* Ir3Au5 (P4/mmm): PBEsol mean density of states in a window of roughly ±0.2 eV centred on EF 1.253 states/eV per atom
* Ta2SnTe6 (C2/m): PBEsol (remark: doubtful: it includes the strain energy of another functional's geometry) enthalpy of formation -0.3 eV atom⁻¹